compound & symmetry & case & theory & remark & result \\
\hline
TiFe3Tl2 & P4/mmm & - & PET-OMat-S (machine-learned potential) & - & elastic constant C44 26.33 GPa; isotropic Poisson ratio (VRH) 0.349; polycrystalline P-wave velocity 3.111 km/s; S-wave velocity of the polycrystalline material 1.498 km/s; θD^el 196.2 K \\
NbFeIr2 & P4/mmm & - & r²SCAN & doubtful & elastic constant C44 147.8 GPa; isotropic Poisson ratio (VRH) 0.303; polycrystalline P-wave velocity 5.234 km/s; S-wave velocity of the polycrystalline material 2.784 km/s; θD^el 379.7 K \\
CoPt2Cu5 & I4/mmm & - & EAM (force field) & - & elastic constant C44 102.6 GPa; isotropic Poisson ratio (VRH) 0.399; polycrystalline P-wave velocity 3.853 km/s; S-wave velocity of the polycrystalline material 1.579 km/s; θD^el 232.8 K \\
HfPtIn5 & P4/mmm & - & PET-OMat-S (machine-learned potential) & - & elastic constant C44 21.79 GPa; isotropic Poisson ratio (VRH) 0.370; polycrystalline P-wave velocity 3.259 km/s; S-wave velocity of the polycrystalline material 1.480 km/s; θD^el 175.3 K \\
Lu3O4I & P4/mmm & - & PET-MAD-S 1.6 (machine-learned potential) & - & elastic constant C44 15.57 GPa; isotropic Poisson ratio (VRH) 0.281 \\
CaPb2 & R-3m & - & MACE-MPA-0 (machine-learned potential) & - & elastic constant C44 19.92 GPa; isotropic Poisson ratio (VRH) 0.278; polycrystalline P-wave velocity 2.587 km/s; S-wave velocity of the polycrystalline material 1.434 km/s; θD^el 145.2 K \\
Fe4CoNi3 & P4mm & - & MEAM (force field) & - & elastic constant C44 82.33 GPa; isotropic Poisson ratio (VRH) 0.353; polycrystalline P-wave velocity 5.593 km/s; S-wave velocity of the polycrystalline material 2.664 km/s; θD^el 395.8 K \\
LiYRhSb & F-43m & - & PBEsol & - & elastic constant C44 68.91 GPa; isotropic Poisson ratio (VRH) 0.276; polycrystalline P-wave velocity 4.913 km/s; S-wave velocity of the polycrystalline material 2.731 km/s; θD^el 347.8 K \\
Hf3CoNi2Si3 & P3m1 & - & MACE-MPA-0 (machine-learned potential) & - & elastic constant C44 56.60 GPa; isotropic Poisson ratio (VRH) 0.377; polycrystalline P-wave velocity 4.408 km/s; S-wave velocity of the polycrystalline material 1.960 km/s; θD^el 259.9 K \\
MgSc4Ag2Zn & R-3m & - & PET-OMat-S (machine-learned potential) & - & elastic constant C44 24.00 GPa; isotropic Poisson ratio (VRH) 0.313; polycrystalline P-wave velocity 4.655 km/s; S-wave velocity of the polycrystalline material 2.429 km/s; θD^el 295.4 K \\
Al3NO7 & R3m & - & MACE-MPA-0 (machine-learned potential) & - & elastic constant C44 55.94 GPa; isotropic Poisson ratio (VRH) 0.281; polycrystalline P-wave velocity 8.128 km/s; S-wave velocity of the polycrystalline material 4.490 km/s; θD^el 676.2 K \\
Ba3GaO4F & I4/mcm & - & SevenNet-l3i5 (machine-learned potential) & - & elastic constant C44 38.99 GPa; isotropic Poisson ratio (VRH) 0.296; polycrystalline P-wave velocity 4.533 km/s; S-wave velocity of the polycrystalline material 2.439 km/s; θD^el 310.6 K \\
Ti2FeNi9 & P4/mmm & - & PET-OMat-S (machine-learned potential) & - & elastic constant C44 125.3 GPa; isotropic Poisson ratio (VRH) 0.288; polycrystalline P-wave velocity 6.175 km/s; S-wave velocity of the polycrystalline material 3.371 km/s; θD^el 496.3 K \\
Au3CuInBi & P3m1 & - & PET-OMat-S (machine-learned potential) & doubtful: it relaxed to a cell whose proportions differ from the given one's by over 8% & elastic constant C44 18.60 GPa; isotropic Poisson ratio (VRH) 0.421; polycrystalline P-wave velocity 2.408 km/s; S-wave velocity of the polycrystalline material 0.889 km/s; θD^el 108.1 K \\
SnPtO4 & I41md & - & MACE-MPA-0 (machine-learned potential) & - & elastic constant C44 77.59 GPa; isotropic Poisson ratio (VRH) 0.324; polycrystalline P-wave velocity 5.552 km/s; S-wave velocity of the polycrystalline material 2.835 km/s; θD^el 413.0 K \\
NbSbO5 & P4/nmm & constrained to the NbVO5 lattice & PET-MAD-S 1.6 (machine-learned potential) & - & elastic constant C44 38.02 GPa; isotropic Poisson ratio (VRH) 0.368; polycrystalline P-wave velocity 5.195 km/s; S-wave velocity of the polycrystalline material 2.373 km/s; θD^el 334.1 K \\
Cs2Zn2BiP & P-6m2 & - & PBEsol & - & elastic constant C44 12.40 GPa; isotropic Poisson ratio (VRH) 0.264; polycrystalline P-wave velocity 3.016 km/s; S-wave velocity of the polycrystalline material 1.709 km/s; θD^el 176.5 K \\
Li3Hg2In3Se8 & P-4 & - & PET-OMat-S (machine-learned potential) & - & elastic constant C44 20.35 GPa; isotropic Poisson ratio (VRH) 0.312; polycrystalline P-wave velocity 3.141 km/s; S-wave velocity of the polycrystalline material 1.643 km/s; θD^el 180.2 K \\
CaMnCl6 & R-3 & - & r²SCAN & - & elastic constant C44 21.13 GPa; largest local magnetic moment (spin contribution) 3.046 μB; isotropic Poisson ratio (VRH) 0.267; polycrystalline P-wave velocity 4.159 km/s; S-wave velocity of the polycrystalline material 2.345 km/s; θD^el 269.3 K \\
Mg2AgAl & P63/mmc & - & SevenNet-l3i5 (machine-learned potential) & - & elastic constant C44 9.41 GPa; isotropic Poisson ratio (VRH) 0.383; polycrystalline P-wave velocity 4.224 km/s; S-wave velocity of the polycrystalline material 1.839 km/s; θD^el 228.4 K \\
NiCu4Al2 & R-3m & - & EAM (force field) & doubtful: it relaxed to a cell whose proportions differ from the given one's by over 8% & elastic constant C44 22.32 GPa; isotropic Poisson ratio (VRH) 0.366; polycrystalline P-wave velocity 4.095 km/s; S-wave velocity of the polycrystalline material 1.882 km/s; θD^el 267.8 K \\
Hg4S3Se & P-4m2 & - & Stillinger-Weber (force field) & - & elastic constant C44 27.42 GPa; isotropic Poisson ratio (VRH) 0.341; polycrystalline P-wave velocity 3.458 km/s; S-wave velocity of the polycrystalline material 1.698 km/s; θD^el 192.0 K \\
CsCrTe2 & R3m & - & MACE-MPA-0 (machine-learned potential) & - & elastic constant C44 18.34 GPa; isotropic Poisson ratio (VRH) 0.243; polycrystalline P-wave velocity 3.236 km/s; S-wave velocity of the polycrystalline material 1.885 km/s; θD^el 192.8 K \\
Hf2Nb2WC5 & R3m & - & MACE-MPA-0 (machine-learned potential) & - & elastic constant C44 213.6 GPa; isotropic Poisson ratio (VRH) 0.260; polycrystalline P-wave velocity 7.110 km/s; S-wave velocity of the polycrystalline material 4.047 km/s; θD^el 591.5 K \\
Fe2GaSi & P4/mmm & - & MACE-MPA-0 (machine-learned potential) & - & elastic constant C44 121.2 GPa; isotropic Poisson ratio (VRH) 0.282; polycrystalline P-wave velocity 6.411 km/s; S-wave velocity of the polycrystalline material 3.530 km/s; θD^el 523.9 K \\
Na5AgAs2 & R-3m & - & PET-OMat-S+D3(BJ) (machine-learned potential) & - & elastic constant C44 8.31 GPa; isotropic Poisson ratio (VRH) 0.306; polycrystalline P-wave velocity 3.749 km/s; S-wave velocity of the polycrystalline material 1.983 km/s; θD^el 233.3 K \\
PbMn2F6 & P-31m & - & PBEsol & - & elastic constant C44 31.26 GPa; largest local magnetic moment (spin contribution) 4.540 μB; magnetocrystalline anisotropy energy (positive for an easy axis) -0.023 meV/atom; volumetric magnetocrystalline anisotropy Kmc (positive for easy axis, negative for easy plane) -0.245 MJ/m³; μ_orb of the most magnetic element 0.001 μB; isotropic Poisson ratio (VRH) 0.363 \\
CaPdPO6 & P312 & - & r²SCAN & - & elastic constant C44 52.30 GPa; isotropic Poisson ratio (VRH) 0.288; polycrystalline P-wave velocity 6.996 km/s; S-wave velocity of the polycrystalline material 3.819 km/s; θD^el 563.4 K \\
PbBi2HfO6 & R3 & - & PBEsol & doubtful: the cell is unstable against strain in DFT & elastic constant C44 26.56 GPa; isotropic Poisson ratio (VRH) 0.414; polycrystalline P-wave velocity 3.365 km/s \\
Ba3ScAl2O9 & P-3m1 & - & CHGNet 0.3.0 (machine-learned potential) & - & elastic constant C44 29.32 GPa; isotropic Poisson ratio (VRH) 0.372; polycrystalline P-wave velocity 5.368 km/s; S-wave velocity of the polycrystalline material 2.426 km/s; θD^el 343.2 K \\
Cu3Al & Pm-3m & constrained to the Ni3Al lattice & PBEsol & - & elastic constant C44 137.0 GPa; isotropic Poisson ratio (VRH) 0.357 \\
PrNiGe & P63/mmc & - & PET-OMat-S (machine-learned potential) & doubtful: it relaxed to a cell whose proportions differ from the given one's by over 8% & elastic constant C44 33.20 GPa; isotropic Poisson ratio (VRH) 0.356; polycrystalline P-wave velocity 4.105 km/s; S-wave velocity of the polycrystalline material 1.938 km/s; θD^el 236.4 K \\